DFT results

bare TiN(100), surface Ti atom (bonded to H and 5 N; 0.1 Å above the adsorbate-free surface's top heavy atom) beside adsorbed atomic H, coverage 0.86 per nm² by PBEsol ΔSCF on r²SCAN+rVV10 geometries (remark: its lab check passed, but had no case like this; its calibration, in a metal, may not carry over) => binding energy E_b of the titanium 2p3/2 level with respect to the Fermi energy after calibration to one experimental line 454.88 eV
clean C54-TiSi2(001), surface Ti atom (bonded to 10 Si; 2.2 Å below the surface's top heavy atom; one of 4 alike) by PBEsol ΔSCF on r²SCAN+rVV10 geometries (remark: its lab check passed, but had no case like this; the thin slab distorts; the surface is metastable, as it has a lower form; its calibration, in a metal, may not carry over) => binding energy E_b of the titanium 2p3/2 level with respect to the Fermi energy after calibration to one experimental line 453.37 eV
TiN(001)/a-HfO2/TiN(001) stack with 5.2 extra O atoms per nm², Ti atom (bonded to 2 O at 1.91 to 1.94 Å and 5 N at 2.11 to 2.62 Å; 0.4 Å outside the electrode's outer plane) in a stack by LAK ΔSCF on r²SCAN geometries (remark: atoms' shifts narrowly missed their lab check; one small model of the interface; the stack has a lower, rebuilt form) => binding energy of the titanium 2p3/2 core level from the Fermi energy, calibrated using one experimental line 456.10 eV, Ti 2p BE shift vs. the electrode-interior average 1.18 eV